Q: What does PBEsol+U+V (U and V by linear response) give for monoclinic W3Fe2O8 (Cc) (element: Fe)?
A: The fundamental gap from Hubbard-corrected PBEsol (PBEsol+U+V) is 2.75 eV.

Q: What does PBEsol+U+V (U and V by linear response) give for monoclinic Co2CdBa3O6 (C2) (element: Co)?
A: The fundamental gap from Hubbard-corrected PBEsol (PBEsol+U+V) is 1.92 eV.